First-principles data

Mg3Pd6Ag2Au [C2/m], -0.8% equibiaxial strain in (001); r2SCAN; maximum first-shell bond length around silver 2.959 Å; perpendicular strain ε_⊥ along the (001) normal 0.583 %
CaAg3Ga2 [Cmmm], -2% biaxial strain in the (001) plane; r2SCAN; maximum first-shell bond length around silver 3.353 Å; perpendicular strain ε_⊥ along the (001) normal 1.241 %
CaAg2 [Imma], +1.5% equibiaxial strain in (010); r2SCAN; maximum first-shell bond length around silver 3.464 Å; perpendicular strain ε_⊥ along the (010) normal -1.406 %
PdPt5Ag2 [Immm], uniaxially strained by +1.6% along [001]; r2SCAN; maximum first-shell bond length around silver 2.836 Å; average lateral strain -0.570 %
CaAg4P2 [Cmmm]; r2SCAN; maximum first-shell bond length around silver 2.927 Å
Sr3Ca3Pt3Ag2Au [C2], +1.2% equibiaxial strain in (100); r2SCAN; maximum first-shell bond length around silver 3.385 Å; perpendicular strain ε_⊥ along the (100) normal -0.817 %
AgBS2 [C2/c], -2% equibiaxial strain in (001); HSE06+D3; maximum first-shell bond length around silver 2.397 Å; perpendicular strain ε_⊥ along the (001) normal 1.802 %